First-principles data

According to r²SCAN, LaMg2Ag2In2 in R-3m has a resistivity × MFP, worst axis of 21.2 ×10⁻¹⁶ Ω m².
At the r²SCAN level, Nb3NiAl3Si2 in P-62m shows a resistivity × MFP, worst axis of 61.4 ×10⁻¹⁶ Ω m².
According to r²SCAN, FeCo5Al4 in P4/mmm has a resistivity × MFP, worst axis of 32.7 ×10⁻¹⁶ Ω m² and a spin polarisation of the current of 46 %.
According to r²SCAN+rVV10, La6Ge2Bi3Te in C2/m has a resistivity × MFP, worst axis of 49.2 ×10⁻¹⁶ Ω m².
According to r²SCAN, Ti5NbC4 in C2/m has a resistivity × MFP, worst axis of 34.6 ×10⁻¹⁶ Ω m² and a spin polarisation of the current of 14 %.
According to r²SCAN, Ti3Ru2Rh in P4/mmm has a resistivity × MFP, worst axis of 19.1 ×10⁻¹⁶ Ω m².
According to r²SCAN, Fe13Ni3 in Amm2 has a resistivity × MFP, worst axis of 11.4 ×10⁻¹⁶ Ω m² and a spin polarisation of the current of 88 %.
At the r²SCAN level, Ag2In4Sn in Cm shows a resistivity × MFP, worst axis of 22.8 ×10⁻¹⁶ Ω m².
According to r²SCAN+rVV10, Pt3RhSe8 in R-3m has a resistivity × MFP, worst axis of 75.9 ×10⁻¹⁶ Ω m².
At the r²SCAN level, CaMg2In8 in C2/m shows a resistivity × MFP, worst axis of 14.5 ×10⁻¹⁶ Ω m².
At the r²SCAN level, Gd2Co2Al in Immm shows a resistivity × MFP, worst axis of 23.5 ×10⁻¹⁶ Ω m² and a spin polarisation of the current of -28 %.
At the r²SCAN level, La2ScIr4Ga3 in P-4m2 shows a resistivity × MFP, worst axis of 20.7 ×10⁻¹⁶ Ω m².